First-principles data

r2SCAN predicts that the O-S pair, with O interstitial and S substituting off-center for Al, in aluminum (Al) (Fm$\bar{3}$m, No. 225) (supercell: 108 sites, separation: 3.01 Å, shared host neighbors: 2, Al neighbors: 4 for O, 5 for S) (remark: not checked against measurements; may include binding to the vacancy beside S) has a binding energy (positive for attraction) of 0.352 eV.